atomic H on NbSi2(10-12), Si termination, precovered by 9.8 Si per nm², 1.53 nm² cell
functional: rev-vdW-DF2
remark: this method missed its lab check on clean surfaces
ΔE_form, H2(g) reference: -0.46 eV
change in adsorption energy relative to the clean surface (positive = weaker binding): -0.01 eV

Ru–cyclo[CH2CHCHCHCHCH] fragment on the Ru(10-15) surface carrying 11.8 preadsorbed O atoms per nm², 1.35 nm² cell
functional: optB88-vdW//rev-vdW-DF2
remark: the same calculation in rev-vdW-DF2 missed its lab check on clean surfaces; the layer rearranges into a higher form than its reference, and a lower one may exist; the search may have missed a lower arrangement of the layer
reaction energy of formation from solid ruthenium, gaseous CH4 and gaseous H2: 5.58 eV

single O vacancy near where Al2O3 meets the As-terminated (001) face of GaAs, 4.0 Å into the amorphous Al2O3 from interface 1, the upper As-terminated (001) face of GaAs against Al2O3, at a site bonded to 3 Al, Fermi level at the VBM of GaAs, against O2 molecules
functional: r2SCAN
remark: one site in one model; not converged with the cell's size; a lower structure may be missing; not checked against measurements
formation energy, charge state +2: 5.48 eV

cyclo-C(CH2CO)CHCHCHCH adsorbed on Ir(100)
functional: RPBE//rev-vdW-DF2
remark: the same calculation in rev-vdW-DF2 missed its lab check
formation energy relative to H2O(g), CH4(g) and H2(g): 7.91 eV